Computed values

reaction Ru(Me-amd)2(CO)* → Ru(Me-amd)2* + CO* on Al-terminated RuAl(100), Me-amd: N,N'-dimethylacetamidinate / harmonic transition-state theory on rev-vdW-DF2 (remark: this method missed its lab check on barriers) / log10 k_fwd (s⁻¹) at 200 °C: -5.0 / log10 k_fwd (s⁻¹) at 300 °C: -1.8 / log10 k_fwd (s⁻¹) at 400 °C: 0.5 / log10 of the site-normalized backward rate constant in s⁻¹ at unit coverages, 300 °C: 10.3
substitutional Cu at a site 2.3 Å below the Pt(111) surface / RPBE on rescaled rev-vdW-DF2 geometries (remark: the same calculation in rev-vdW-DF2 missed its lab check on pure metals) / substitution energy of Cu for Pt relative to bulk Cu and bulk Pt: -0.60 eV / segregation energy relative to the equivalent site 4.6 Å below the surface (negative if this site is favored): -0.07 eV
the gas-phase dissociative electron attachment e⁻ + SbH(NHMe)2 → SbH(NHMe) + NHMe⁻ / PBE0-D3(BJ)//ωB97X-D3(BJ) (remark: not checked against measurements) / reaction threshold energy from thermochemistry at 0 K: 2.05 eV
diffusion of the Si self-interstitial along the Σ9 (221)[1-10] symmetric tilt grain boundary in fluorite CoSi2 / DFT-PBEsol (remark: not checked against measurements) / energy barrier to migration along [1-10]: 0.73 eV
a-InGaZnO₄ model prepared by cooling at 270 K/ps, Zn atom (bonded to 4 O; to 3 O without the defect; 3.89 Å from the defect) at interstitial H (charge -1; as H on metal; nearest metals Ga at 1.6 Å, Ga at 2.0 Å, In at 2.6 Å, Zn at 3.5 Å and Zn at 3.5 Å) / DFT (r2SCAN) (remark: such values missed their lab check; a learned potential made the glass; usually not the lowest form at this charge; the sign means little, as η is near 1) / electric quadrupole interaction constant C_Q(⁶⁷Zn): 29.5 MHz / EFG asymmetry parameter η: 0.92
gaseous Ru(dmpd), name: (2,4-dimethylpentadienyl)ruthenium / ωB97X-D3(BJ) / Hirshfeld partial charge on ruthenium: 0.29 e / Hirshfeld charge on the 2,4-dimethylpentadienyl ligand: -0.29 e / Hirshfeld spin density on Ru: 0.87 / Hirshfeld spin population on the 2,4-dimethylpentadienyl ligand: 0.13
Ta-site Zr in amorphous Ta₄N₅, arithmetic mean over sites / DFT (r2SCAN) (remark: a learned potential made the glass) / Bader charge of Zr: 2.02 e / volume of the Bader basin of Zr: 11.9 Å³ / magnetic moment on Zr: 0.0 Bohr magnetons / shortest interatomic distance from Zr: 2.13 Å
H/Si₀.₅Ge₀.₅(100)-(2×1) with two H per dimer, one on each atom, F atom (in F2N; bonded to N; one of 2 alike) of reacted NF3 (split into F2N (on Ge) and F (on Si)), adsorbed at an areal density of 0.82/nm² / r²SCAN on r²SCAN+rVV10 geometries (remark: one random arrangement of the alloy; other products may be lower; less sure, as electrons probably drifted into a level that the hole pulls down) / final-state Bader charge of F, including the core-hole charge: 0.15 e / ΔN_Bader of the adsorbate (core-hole state minus ground state, overestimates charge transfer): 0.37
the aqueous cleavage of the Si-O bond of Si(OH)2F-OSi(OH)3 (a cluster model of SiO2) by OH⁻, 1 further explicit water, etchant at 1 mol/L, an alternative to the lowest path found, associative path / r²SCAN-D4/SMD//B3LYP-D4 (remark: this method missed its lab check; with so few waters the separated reactants lie too high, so the etchant seems too reactive) / Gibbs free energy barrier at 25 °C (largest rise from the reactants or any preceding minimum): 44.8 kJ/mol
gaseous MoO2I, name: iododioxomolybdenum / ωB97X-D3(BJ) / molybdenum–oxygen distance (centre to ligand): 1.670 Å / internuclear separation R(Mo–I): 2.580 Å / angle between the Mo–I and Mo–O bonds: 118 ° / θ(O–Mo–O): 112 °
elemental silicon (Si), Rhᵢ defect, spin magnetic moments of 2 and 1 μB in charge states +1 and 0, respectively / DFT (r2SCAN) (remark: such energies were too low in their lab check) / vertical emission energy for recombination of a conduction band electron with the defect in charge state +1: 0.74 eV
bixbyite indium sesquioxide [Ia-3], Si(In)-Si(In), charge +2, on the In site with 6 O at 2.13 to 2.23 Å, atom: O with 1 Si at 1.69 Å and 2 In at 2.35 to 2.48 Å, 1.7 Å from the defect / HSE06 ΔSCF on r²SCAN geometries (remark: such values missed their lab check) / O 1s binding energy shift with respect to the pristine bulk: 1.13 eV